{"compound": "cubic diamond (carbon)", "system": "interstitial lithium atom, in the lowest form on its migration path", "method": "r²SCAN", "remark": "this method missed its lab check", "isotropic principal value of the elastic dipole (positive if it expands the crystal) (charge +1, Fermi level at the valence band top) [eV]": 15.6}
{"compound": "silicon (Si)", "system": "substitutional antimony atom, in its lowest form at each charge", "method": "DD-r2SCAN", "isotropic principal value of the elastic dipole (positive if it expands the crystal) (charge +1, Fermi level at the valence band top) [eV]": 7.3}
{"compound": "3C-silicon carbide", "space_group": "F-43m", "system": "substitutional tungsten impurity at the silicon site, in its lowest form at each charge", "method": "HSE", "remark": "not checked against measurements", "isotropic principal value of the elastic dipole (positive if it expands the crystal) (charge +2, Fermi level at the valence band top) [eV]": 8.0}
{"compound": "iridium (Ir)", "system": "substitutional tungsten atom", "method": "r²SCAN", "remark": "the same calculation in PBEsol missed its lab check", "isotropic principal value of the elastic dipole (positive if it expands the crystal) [eV]": 3.2}
{"compound": "fluorite-type cobalt disilicide", "space_group": "Fm-3m", "system": "substitutional platinum impurity at the cobalt site", "method": "r²SCAN", "remark": "not checked against measurements", "isotropic principal value of the elastic dipole (positive if it expands the crystal) [eV]": 11.2}
{"compound": "calcium fluoride (CaF2)", "space_group": "Fm-3m", "system": "fluorine vacancy, in its lowest form at each charge", "method": "HSE", "remark": "the supercell may bias an open shell's anisotropy; not checked against measurements", "isotropic principal value of the elastic dipole (positive if it expands the crystal) (charge 0) [eV]": 0.6}
{"compound": "aluminum (Al)", "system": "substitutional molybdenum atom", "method": "r²SCAN", "remark": "the same calculation in PBEsol missed its lab check", "isotropic principal value of the elastic dipole (positive if it expands the crystal) [eV]": -1.6}
{"compound": "gallium arsenide (GaAs)", "system": "substitutional phosphorus impurity at the gallium site, in its lowest form at each charge", "method": "r²SCAN", "isotropic principal value of the elastic dipole (positive if it expands the crystal) (charge +2, Fermi level at the valence band top) [eV]": 0.8}
{"compound": "rock-salt titanium carbide", "space_group": "Fm-3m", "system": "substitutional boron impurity at the carbon site", "method": "RPBE", "remark": "not checked against measurements", "isotropic principal value of the elastic dipole (positive if it expands the crystal) [eV]": 3.6}
{"compound": "rock-salt zirconium nitride", "space_group": "Fm-3m", "system": "substitutional boron impurity at the nitrogen site", "method": "GGA-PBEsol", "remark": "not checked against measurements", "isotropic principal value of the elastic dipole (positive if it expands the crystal) [eV]": 7.7}
{"compound": "B2 NiAl", "space_group": "Pm-3m", "system": "Ta on Ni's site", "method": "RPBE", "remark": "not checked against measurements", "isotropic principal value of the elastic dipole (positive if it expands the crystal) [eV]": 11.7}
{"compound": "Ta", "space_group": "Im-3m", "system": "Cr on Ta's site", "method": "r²SCAN", "remark": "the same calculation in PBEsol missed its lab check", "isotropic principal value of the elastic dipole (positive if it expands the crystal) [eV]": -5.2}
{"compound": "NiSi2", "space_group": "Fm-3m", "system": "Cu on Ni's site", "method": "RPBE", "remark": "not checked against measurements", "isotropic principal value of the elastic dipole (positive if it expands the crystal) [eV]": 4.7}
{"compound": "zinc-blende SiGe", "space_group": "F-43m", "system": "Zn on Si's site, an ordered alloy, in its lowest form at each charge", "method": "DD-r2SCAN", "remark": "not checked against measurements", "isotropic principal value of the elastic dipole (positive if it expands the crystal) (charge -2, Fermi level at the valence band top) [eV]": 1.6}
{"compound": "molybdenum (Mo)", "system": "substitutional ruthenium atom", "method": "r²SCAN", "remark": "the same calculation in PBEsol missed its lab check", "isotropic principal value of the elastic dipole (positive if it expands the crystal) [eV]": -3.4}
{"compound": "fcc cobalt", "system": "substitutional lithium atom", "method": "GGA-PBEsol", "remark": "the same calculation in RPBE missed its lab check", "isotropic principal value of the elastic dipole (positive if it expands the crystal) [eV]": 0.4}
{"compound": "B2 ruthenium aluminide", "system": "substitutional iron impurity at the aluminum site", "method": "GGA-PBEsol", "remark": "not checked against measurements", "isotropic principal value of the elastic dipole (positive if it expands the crystal) [eV]": -2.3}
{"compound": "MgO", "space_group": "Fm-3m", "system": "Pb on Mg's site, in its lowest form at each charge", "method": "r²SCAN", "remark": "not checked against measurements", "isotropic principal value of the elastic dipole (positive if it expands the crystal) (charge +2, Fermi level at the valence band top) [eV]": 14.2}
{"compound": "germanium (Ge)", "system": "interstitial zinc atom, in its lowest form at each charge", "method": "r²SCAN", "isotropic principal value of the elastic dipole (positive if it expands the crystal) (charge +1, Fermi level at the valence band top) [eV]": 8.0}
{"compound": "platinum (Pt)", "system": "substitutional hafnium atom", "method": "GGA-PBEsol", "remark": "this method missed its lab check", "isotropic principal value of the elastic dipole (positive if it expands the crystal) [eV]": 6.3}
{"compound": "copper (Cu)", "system": "substitutional iridium atom", "method": "r²SCAN", "remark": "the same calculation in PBEsol missed its lab check", "isotropic principal value of the elastic dipole (positive if it expands the crystal) [eV]": 3.9}
{"compound": "titanium nitride (TiN)", "system": "substitutional vanadium impurity at the titanium site", "method": "RPBE", "remark": "not checked against measurements", "isotropic principal value of the elastic dipole (positive if it expands the crystal) [eV]": -2.3}
{"compound": "niobium (Nb)", "system": "substitutional magnesium atom", "method": "GGA-PBEsol", "remark": "this method missed its lab check", "isotropic principal value of the elastic dipole (positive if it expands the crystal) [eV]": 1.9}
{"compound": "rock-salt TaC", "space_group": "Fm-3m", "system": "Y on Ta's site", "method": "GGA-PBEsol", "remark": "not checked against measurements", "isotropic principal value of the elastic dipole (positive if it expands the crystal) [eV]": 13.4}
{"compound": "cubic boron nitride", "system": "substitutional carbon impurity at the nitrogen site, in its lowest form at each charge", "method": "HSE", "remark": "not checked against measurements", "isotropic principal value of the elastic dipole (positive if it expands the crystal) (charge +1, Fermi level at the valence band top) [eV]": 8.3}
{"compound": "indium phosphide (InP)", "system": "substitutional arsenic impurity at the indium site, in its lowest form at each charge", "method": "r²SCAN", "isotropic principal value of the elastic dipole (positive if it expands the crystal) (charge +2, Fermi level at the valence band top) [eV]": -1.8}
{"compound": "tungsten (W)", "system": "substitutional vanadium atom", "method": "r²SCAN", "remark": "the same calculation in PBEsol missed its lab check", "isotropic principal value of the elastic dipole (positive if it expands the crystal) [eV]": -5.2}
{"compound": "silver (Ag)", "system": "substitutional iridium atom", "method": "GGA-PBEsol", "remark": "this method missed its lab check", "isotropic principal value of the elastic dipole (positive if it expands the crystal) [eV]": -2.7}
{"compound": "cubic BAs", "space_group": "F-43m", "system": "Si on As's site, in its lowest form at each charge", "method": "DD-r2SCAN", "remark": "not checked against measurements", "isotropic principal value of the elastic dipole (positive if it expands the crystal) (charge -1, Fermi level at the valence band top) [eV]": -1.9}
{"compound": "zinc-blende AlAs", "space_group": "F-43m", "system": "Si on Al's site, in its lowest form at each charge", "method": "DD-r2SCAN", "remark": "not checked against measurements", "isotropic principal value of the elastic dipole (positive if it expands the crystal) (charge +1, Fermi level at the valence band top) [eV]": -2.1}